DFT results

A (111)-oriented surface of L12 Pd3Fe (Pm-3m) (8.8 Å thin film) was studied in MEAM (force field), where its surface energy equals 1.78 J/m2.
A (001)-oriented surface of B20 nickel monosilicide (P2_13) (11.2 Å thin film) was studied in DFT-PBEsol, where its theoretical band gap equals 0.00 eV. In experiments on bulk NiSi (Pnma), the band gap is 0 eV (metallic, no gap).